DFT results

Within r2SCAN, tetragonal vanadium pentoxide (V2O5) in No. 87 (no spin) is found to have an enthalpy of formation of -2.43 eV/atom. Experimentally, V2O5 (orthorhombic, Pmmn) has a formation enthalpy of -1551 kJ/mol, or -2.296 eV/atom (298 K). Within r2SCAN+rVV10, tetragonal Cd2AgLuTe4 in No. 121 is found to have an enthalpy of formation of -0.64 eV/atom. Within r2SCAN, monoclinic MoNbRbO6 in No. 9 is found to have an enthalpy of formation of -2.51 eV/atom. KSr2Cu2Br2 in P-6m2 was studied in r2SCAN, where its enthalpy of formation equals -1.12 eV/atom. Within r2SCAN+D4, monoclinic Bi2IBr in No. 12 is found to have an enthalpy of formation of -0.44 eV/atom. Within PBE, monoclinic NiFeP4 in No. 4 is found to have an enthalpy of formation of -0.48 eV/atom. Within r2SCAN+rVV10, PbHfS3 in R3c is found to have an enthalpy of formation of -1.30 eV/atom. rhombohedral MoZr3C4 in No. 166 was studied in r2SCAN, where its enthalpy of formation equals -0.73 eV/atom. monoclinic Na2KBP2 in No. 12 was studied in r2SCANh, where its enthalpy of formation equals -0.49 eV/atom. monoclinic RbAs in No. 14 was studied in r2SCAN, where its enthalpy of formation equals -0.57 eV/atom. orthorhombic Cs3Ge3BrCl8 in No. 38 was studied in r2SCAN+rVV10, where its enthalpy of formation equals -1.55 eV/atom. Within r2SCAN, trigonal titanium disulfide (TiS2) in No. 164 is found to have an enthalpy of formation of -1.48 eV/atom. As measured, TiS2 (hexagonal, P-3m1) has a formation enthalpy of -407.1 kJ/mol (298 K). HfNbTe in P4/nmm was studied in optB88-vdW, where its enthalpy of formation equals -0.45 eV/atom. Within r2SCAN+rVV10, tetragonal SnHgK2Se4 in No. 121 is found to have an enthalpy of formation of -0.88 eV/atom. tetragonal TcSc3 in No. 123 was studied in r2SCAN, where its enthalpy of formation equals -0.09 eV/atom. rhombohedral AlCoNd2O6 in No. 148 was studied in r2SCAN+U, where its enthalpy of formation equals -3.09 eV/atom. rhombohedral PbPd3CsTe2 in No. 166 was studied in r2SCAN, where its enthalpy of formation equals -0.52 eV/atom. rhombohedral GaSiS in No. 166 was studied in r2SCAN, where its enthalpy of formation equals -0.49 eV/atom. monoclinic bismuth tantalate (BiTaO4) in No. 15 was studied in r2SCAN+D3, where its enthalpy of formation equals -2.44 eV/atom. Within r2SCAN, trigonal Lu5Li2H2Te6 in No. 164 is found to have an enthalpy of formation of -1.11 eV/atom. Within r2SCAN, RuZn3 in I4/mmm is found to have an enthalpy of formation of -0.17 eV/atom. Within r2SCAN+D3, rhombohedral Bi2Se3 in R-3m is found to have an enthalpy of formation of -0.44 eV/atom. Experimentally, it has a formation enthalpy of -33.5 kcal/mol (298 K, high-temperature calorimetry). Within r2SCAN, cubic InRhRuTi in No. 216 is found to have an enthalpy of formation of -0.67 eV/atom. trigonal AlRh2Ge2 in No. 164 was studied in r2SCAN, where its enthalpy of formation equals -0.56 eV/atom. BaAu2S8O28 in C2 was studied in r2SCAN+rVV10, where its enthalpy of formation equals -1.28 eV/atom. Within HSE06, orthorhombic Ga5P3Se2S in No. 25 is found to have an enthalpy of formation of -0.61 eV/atom. Within r2SCAN+D4, trigonal Ti3Al2S6Cl6 in No. 162 is found to have an enthalpy of formation of -1.66 eV/atom. Ti2B3 in Cmcm was studied in PBEsol, where its enthalpy of formation equals -1.03 eV/atom. orthorhombic NiHfSi in No. 62 was studied in r2SCAN, where its enthalpy of formation equals -0.91 eV/atom. tetragonal PdBaH2 in No. 127 was studied in r2SCAN, where its enthalpy of formation equals -0.58 eV/atom. triclinic Cs4Te2Se3S in No. 1 was studied in r2SCAN+rVV10, where its enthalpy of formation equals -1.04 eV/atom. Within r2SCAN, rhombohedral molybdenum triboride (MoB3) in No. 166 is found to have an enthalpy of formation of -0.30 eV/atom.